DFT results

Au8La2SrBa (Immm) by r2SCAN => average DOS within approximately ±0.4 eV of the Fermi level 0.548 states/eV per atom, highest zone-center phonon frequency of the computed cell 128.8 cm^-1, enthalpy of mixing ΔH_mix from the P6/mmm end members BaLaAu4 and SrLaAu4 1.462 meV atom⁻¹
ZrHfCa2SbP3 (Pm) by PET-MAD-S 1.6 (machine-learned potential) => average volume per atom 23 Å³ per atom
Ru4As6BiP (Cm) by r2SCAN-L => me* 0.84 mₑ
NiSi2 (Fm-3m), -2.25% biaxial strain in the (110) plane by PBEsol => minimum optical phonon frequency ω_min at the Γ point (imaginary modes negative) 300.8 cm^-1, EPC constant λ 0.271, 300 K electron mean free path 13.97 nm
Cd4Zn2SeTe5 (P3m1) by r2SCAN => harmonic average of the effective mass of holes over crystal directions 0.245 mₑ
Be2HgCd2S5 (R3m) by PBEsol => E_f -0.6 eV atom⁻¹
Pt3Se4TeS (Cm) by r2SCAN+rVV10 => minimum optical phonon frequency ω_min at the Γ point (imaginary modes negative) 85.02 cm^-1
Sn3BaTe4 (Pm-3m) by PET-OMAD-S (machine-learned potential) => Debye temperature from elastic constants 179.8 K
rhombohedral aluminum carbide (R-3m), uniaxial strain ∥ [1-100]: -4.5% by TASK => calculated Eg^dir 2.569 eV
SrAgZnSi2 (I-4m2) by HSE12s => minimum optical phonon frequency ω_min at the Γ point (imaginary modes negative) 87.38 cm^-1
GaGe3C3N (Pm) by r2SCAN => calculated Eg^dir 2.852 eV
RhLiCs2Cl6 (P-3m1) by PET-OMAD-S (machine-learned potential) => K0 13 GPa
Fe2AuC (C2/m) by PBEsol+DMFT => maximum long-time d-shell magnetic moment in the paramagnetic phase 1.284 μ_B, max. instantaneous d moment 2.079 μ_B, quasiparticle mass enhancement 3.201
Y3In (P4/mmm) by HSE06 => average DOS within approximately ±0.2 eV of the Fermi level 0.805 states/eV per atom, ⟨vF⟩ 2.670 10⁵ m/s
Mg2CdSeTe2 (C222) by HSE06 (remark: without LO-TO splitting) => highest-frequency Γ mode without LO–TO splitting 302 cm^-1
SiGe (R-3m), biaxially strained by -1.5% in the (0001) plane by HSE06 => calculated Eg^dir 1.408 eV
Al4NiLaGe2 (R-3m), biaxially strained by +2% in the (0001) plane by HSE06 => average volume per atom 20 Å³ per atom
WMoGe4 (Cmmm) by vdW-DF3-opt1 => calculated E_gap 0.0 eV
SnGe5C2 (Cmm2), at 8 GPa by LDA => minimum optical phonon frequency ω_min at the Γ point (imaginary modes negative) 26.05 cm^-1
La6SbPSe4 (C2/m), keeping the La6AsPSe4 lattice by PBEsol => average DOS within approximately ±0.4 eV of the Fermi level 0.473 states/eV per atom
In2PdSc (P4/mmm) by r2SCAN => average volume per atom 20 Å³ per atom
InAl2P2As (P3m1) by r2SCAN => E_f -0.6 eV atom⁻¹
Heusler AlCu2Ti, uniaxial strain ∥ [110]: +3% by r2SCAN (remark: without LO-TO splitting) => highest-frequency Γ mode without LO–TO splitting 310 cm^-1
CsNaOsO4 (I-4), -1.5% biaxial strain in the (100) plane by PBEsol => minimum optical phonon frequency ω_min at the Γ point (imaginary modes negative) 71.22 cm^-1, average electronic part of the relative permittivity 2.666, static refractive index n(0) averaged over directions 1.633